DFT results

## elementary step NbCl* + H* → Nb* + HCl* on NbSi2(10-12) with Si termination
rev-vdW-DF2 results
remark: this method puts whole depositions too far uphill; the surface itself rearranges
energy of reaction with all species adsorbed separately: 2.45 eV

## an isolated pair of neutral Cu and Re atoms, lowest electronic state found, the interaction energy over the bare nuclei's repulsion
scalar-relativistic r2SCAN results
remark: not checked against measurements
ratio of the interatomic potential to the unscreened nuclear Coulomb repulsion at 0.8 Å: 0.0107
ratio of the interatomic potential to the unscreened nuclear Coulomb repulsion at 0.9 Å: 0.00710

## m-HfO2(001)/a-SiO2 heterostructure, interstitial H (charge +1; 2.2 Å into the amorphous SiO2 from the interface; nearest its centre are H at 0.0 Å, O at 1.0 Å and O at 2.1 Å) in a stack
PBEsol on HSE06 geometries results
remark: atoms' shifts narrowly missed their lab check; one small model of the interface; includes a wider rearrangement of the stack
defect-induced Si 2p BE shift in the initial-state approximation (one atom, 3.5 Å from the defect center): 0.32 eV
defect-induced Si 2p BE shift in the initial-state approximation (one atom, 3.9 Å from the defect center): 0.35 eV
defect-induced O 1s BE shift in the initial-state approximation (one atom, 3.9 Å from the defect center): 0.55 eV

## Ru at the Σ9 (221)[1-10] symmetric tilt grain boundary in fcc Cu, substituting for Cu, 2.61 solute atoms per nm²
PBEsol + Landauer transport results
remark: the same calculation in r2SCAN missed its lab check on pure metals' clean boundaries; the solute hardly binds there; the solute's site lies off the boundary plane; may not be converged
RA_doped − RA_clean: 0.364 fΩ m²
resistance–area product (RA): 0.610 fΩ m²
1 − T̄ (T̄ = mean electron transmission probability): 41.0 %
G/A (Landauer): 0.6722 ×10¹⁵ S/m²

## α-quartz GeO2, Mg_Ge center, charge -2, atom: Ge with 4 O at 1.69 to 1.79 Å, 3.2 Å from the defect
DFT-r2SCAN results
net Bader charge on Ge in the ground state: 2.46 e
Ge Bader charge variation ΔQ with respect to the perfect lattice: -0.06 e

## amorphous mixed oxide of indium, gallium and zinc in the atomic proportions 1:3:2, Ga atom (neighbours O at 1.86, 1.86, 1.89 and 1.98 Å; nearest metal Ga at 2.98 Å; 2.1 Å from the defect) at an O vacancy (charge +1; the missing O was bonded to 1 In and 2 Ga; nearest metals In at 2.1 Å, Ga at 2.1 Å, Ga at 2.8 Å, Ga at 3.2 Å and Ga at 3.3 Å)
DFT-r2SCAN results
remark: a learned potential made the glass; it may ionize in a larger cell; this form is never the stable one in HSE06
N_s↑ − N_s↓ in the atom's PAW sphere: 0.010 electrons
spin-up minus spin-down p occupancy of the atom's PAW sphere: 0.008 electrons
on-site d spin population (PAW sphere): 0.008 electrons

## gas-phase reaction WO2Et2 → WO2Et + Et
CCSD(T)//PBE0-D3(BJ) results
bond-breaking enthalpy at 298 K: 309.9 kJ/mol

## asymmetric coincidence-site-lattice GB in bcc Mo, Σ = 75, 52.2°, (3 -4 0)/(2 -11 10), with C interstitial, site no. 87 of 140 in order of increasing energy from a machine-learning potential, 0.67 solutes per nm²
RPBE results
remark: not checked against measurements
energy change on moving the solute from its most stable site in bulk Mo to this site (negative if bound): -0.57 eV